First-principles data

Task: estimate the DFT (LDA) result for BaPb3Sb2O (I4mm).
Answer: theoretical electronic band gap 0.00 eV

Task: estimate the r2SCAN+rVV10 result for Y3NO3 (R-3m).
Answer: theoretical electronic band gap 2.53 eV